First-principles data

| Formula | Symmetry | Theory | Interband ε2 (0.5 eV) | Interband ε2 (0.75 eV) | Interband ε2 (1 eV) | Interband ε2 (1.25 eV) | Interband ε2 (1.5 eV) | Interband ε2 (2 eV) |
|---|---|---|---|---|---|---|---|---|
| Rh2IrPd | R-3m | r2SCAN | 214 | 153 | 75 | 49 | 39 | 30 |